First-principles data

| Crystal | Symmetry | Functional | Remark | Result | measured |
|---|---|---|---|---|---|
| rhombohedral Ba2CrO6Ta | R3m | r2SCAN | - | maximum on-site magnetic moment 2.28 Bohr magnetons; saturation magnetic polarisation Js 0.00 T; energy by which FM order is favored over the best competing order -116 meV per magnetic atom | - |
| orthorhombic CoO2 | Pnnm | r2SCAN+U+rVV10 | - | maximum on-site magnetic moment 0.36 Bohr magnetons; saturation magnetic polarisation Js 0.47 T; abs(P(EF)) 100 %; energy by which FM order is favored over the best competing order 27.2 meV per magnetic atom | - |
| monoclinic CoO6Te2Zn | P21 | r2SCAN+U | - | maximum on-site magnetic moment 2.55 Bohr magnetons; saturation magnetic polarisation Js 0.00 T; energy by which FM order is favored over the best competing order -5.4 meV per magnetic atom | - |
| NiAs-type MnSb | P63/mmc | r2SCAN | - | maximum on-site magnetic moment 3.88 Bohr magnetons; saturation magnetic polarisation Js 1.00 T; abs(P(EF)) 4 %; energy by which FM order is favored over the best competing order 76.8 meV per magnetic atom | ordered moment 3.3 μB (NiAs type, powder, for Mn, 293 K, magnetic form factor extrapolated to zero scattering vector, neutron diffraction), saturation magnetisation 0.892 T (hexagonal) |
| orthorhombic CrO2 | Cmcm | r2SCAN+U | - | maximum on-site magnetic moment 2.39 Bohr magnetons; saturation magnetic polarisation Js 0.00 T; energy by which FM order is favored over the best competing order -4 meV per magnetic atom | CrO2 (rutile, P42/mnm): saturation magnetisation 0.647 T (293 K) |
| monoclinic Fe2Na3O2S2 | C2/c | r2SCAN | - | maximum on-site magnetic moment 3.29 Bohr magnetons; saturation magnetic polarisation Js 0.00 T; energy by which FM order is favored over the best competing order -189 meV per magnetic atom | - |
| monoclinic CoO6RuSr2 | C2/m | r2SCAN | - | maximum on-site magnetic moment 2.83 Bohr magnetons; saturation magnetic polarisation Js 0.00 T; energy by which FM order is favored over the best competing order -72 meV per magnetic atom | - |
| rhombohedral I3LiV | R-3 | r2SCAN+rVV10 | - | maximum on-site magnetic moment 2.67 Bohr magnetons; saturation magnetic polarisation Js 0.23 T; energy by which FM order is favored over the best competing order 1 meV per magnetic atom | - |
| ZnMn3F8 | C222 | r2SCAN+U+rVV10 | the magnetic order is undecided | maximum on-site magnetic moment 4.26 Bohr magnetons; saturation magnetic polarisation Js 0.34 T; energy by which FM order is favored over the best competing order -9 meV per magnetic atom | - |
| rhombohedral Eu2HO2 | R3m | PBE | - | maximum on-site magnetic moment 6.61 Bohr magnetons; saturation magnetic polarisation Js 2.09 T; abs(P(EF)) 89 %; energy by which FM order is favored over the best competing order 1 meV per magnetic atom | - |
| Mn2RhGeO6 | R3 | r2SCAN+U | - | maximum on-site magnetic moment 4.01 Bohr magnetons; saturation magnetic polarisation Js 0.99 T; abs(P(EF)) 100 %; energy by which FM order is favored over the best competing order 10 meV per magnetic atom | - |
| rhombohedral Fe3La3Mn2O12 | R3 | r2SCAN | the magnetic order is undecided | maximum on-site magnetic moment 4.22 Bohr magnetons; saturation magnetic polarisation Js 0.00 T; energy by which FM order is favored over the best competing order -158 meV per magnetic atom | - |